{"formula": "trigonal InGeTe3", "sg": "P-31m", "xc": "rVV10", "remark": "without LO-TO splitting", "maximum zone-center phonon frequency (no LO-TO splitting) [1/cm]": 212}
{"formula": "rhombohedral In3Al2PAs4", "sg": "R3m", "xc": "PET-MAD-S 1.6 (machine-learned potential)", "remark": "without LO-TO splitting", "maximum zone-center phonon frequency (no LO-TO splitting) [1/cm]": 373}
{"formula": "tetragonal Ni3Cu", "sg": "I4/mmm", "xc": "PBEsol", "remark": "without LO-TO splitting", "maximum zone-center phonon frequency (no LO-TO splitting) [1/cm]": 299}
{"formula": "LiAlSiSe4", "sg": "I-4", "xc": "HSE06", "remark": "without LO-TO splitting", "maximum zone-center phonon frequency (no LO-TO splitting) [1/cm]": 425}
{"formula": "In3YSb2Se6", "sg": "Cm", "xc": "r2SCAN", "remark": "without LO-TO splitting", "maximum zone-center phonon frequency (no LO-TO splitting) [1/cm]": 195}
{"formula": "triclinic Ag2InAlSeS3", "sg": "P1", "xc": "PBEsol", "remark": "without LO-TO splitting", "maximum zone-center phonon frequency (no LO-TO splitting) [1/cm]": 418}
{"formula": "rhombohedral BaCuGa2", "sg": "R-3m", "xc": "PET-OMat-S (machine-learned potential)", "remark": "without LO-TO splitting", "maximum zone-center phonon frequency (no LO-TO splitting) [1/cm]": 179}
{"formula": "PdNiInSn", "sg": "F-43m", "xc": "SevenNet-0 (machine-learned potential)", "remark": "without LO-TO splitting", "maximum zone-center phonon frequency (no LO-TO splitting) [1/cm]": 120}
{"formula": "B2 LiPd", "case": "+2% biaxial strain in the (111) plane", "xc": "PET-MAD-S 1.6 (machine-learned potential)", "remark": "without LO-TO splitting", "maximum zone-center phonon frequency (no LO-TO splitting) [1/cm]": 394}
{"formula": "rhombohedral SrCaPt3Zn", "sg": "R3m", "case": "at 10 GPa", "xc": "HSE06", "remark": "without LO-TO splitting", "maximum zone-center phonon frequency (no LO-TO splitting) [1/cm]": 263}
{"formula": "rhombohedral Hf2Nb3Pt", "sg": "R-3m", "xc": "HSE06", "remark": "without LO-TO splitting", "maximum zone-center phonon frequency (no LO-TO splitting) [1/cm]": 291}
{"formula": "tetragonal BaScAu2", "sg": "P4/mmm", "xc": "PBEsol", "remark": "without LO-TO splitting", "maximum zone-center phonon frequency (no LO-TO splitting) [1/cm]": 188}